At the r2SCAN+D3(BJ) level, a 2D slab of monoclinic Ag1 Br1 Cl1 (No. 11) (1-layer slab) shows an electronic DOS in a window of about ±0.2 eV centered on the Fermi energy of 1.018 states/eV per atom.

At the r2SCAN+D3(BJ) level, a neutral vacancy on the Ba sublattice (site 1 of 3) in trigonal Ba3 Mg1 Nb1 O9 Ta1 (No. 156) (30-atom supercell) shows a total magnetization of the cell of 2 μB and a highest spin moment of any atom of 0.389 μB.

According to PBEsol+SOC, tetragonal Ge1 Nd1 Sc1 (No. 139) has an electronic DOS in a window of about ±0.2 eV centered on the Fermi energy of 2.396 states/eV per atom, a highest spin moment of any atom of 3.176 μB and a largest single-atom μ$_{orb}$ (magnitude) of 2.203 μB.

At the r2SCAN+D3(BJ)-ATM level, the orthorhombic Al2 In1 N5 Sc2 (010) surface (No. 44) (slab thickness = 6.6 Å) shows an electron affinity (EA) of 2.3 eV.

At the vdW-DF-cx level, monoclinic Ni1 Pt1 Zn3 (No. 15) shows a calculated energy gap of 0.0 eV.

At the DFT (PBEsol) level, triclinic Hg2 In3 Li3 S7 Se1 (No. 1) shows a bulk elastic modulus of 43 GPa.

At the HISS level, the (110) surface of Ra2LuMoO6 (Fm-3m) (8.9 Å film) shows a calculated energy gap of 0.0 eV.

According to OFR2, substitutional Sn on the Sb site (10-fold site) in triclinic Ni5 Sb2 (No. 2) (on 1 of 8 sublattice sites) has an electronic DOS in a window of about ±0.4 eV centered on the Fermi energy of 0.764 states/eV per atom.